DFT results

monoclinic SnTa4Hf2Sc4C8 (P2/m, No. 10) (compare: mixture) was studied in RPBE against the same mixture relaxed again, where its RPBE energy relative to the mixture of competing phases equals 58 meV/atom.

As15Te2S16Br15 (P1) was studied in HSE06+D3, where its calculated energy gap equals 1.2 eV.

Within r²SCAN, a neutral vacancy on the nitrogen sublattice in orthorhombic Re10Zr3N20 (Pmma, No. 51) is found to have a net magnetic moment of the vacancy supercell relative to the pristine supercell of 0.00 Bohr magnetons.

monoclinic Th11Cs24PoSe36 (Cm, No. 8) was studied in HSEsol, where its average volume per atom equals 37 Å³/atom.